1. tetragonal AcAlF₆ (P4/nmm, #129): r2SCAN+rVV10 formation energy -4.11 eV per atom
2. cubic antiperovskite Ca₃BiN: DFT-PBE theoretical band gap 0.40 eV